Simulation summary

Crystal & Symmetry & Theory & Remark & ΔE_f [eV per atom] \\
\hline
tetragonal Ni2InSn & P4/mmm, tetragonal & HSE06 & doubtful: it includes the strain energy of another functional's geometry & -0.15 \\